Simulation summary

Al(N(CH3)2)(acac) adsorbed on Al-terminated Ni2Al3(10-11), acac: acetylacetonate by rev-vdW-DF2 -> longest Al–O bond in the adsorbed species 1.83 Å, longest C–O bond in the adsorbed species 1.50 Å, aluminum–nitrogen bond length in the adsorbate 1.93 Å, carbon–nitrogen bond length in the adsorbate 1.48 Å
Al(C2H5)(hfac) adsorbed on Al/Cu-terminated θ-CuAl2(101), hfac: hexafluoroacetylacetonate by rev-vdW-DF2 -> longest Al–O bond in the adsorbed species 1.89 Å, longest O–C bond in the adsorbed species 1.45 Å, longest C–F bond in the adsorbed species 1.36 Å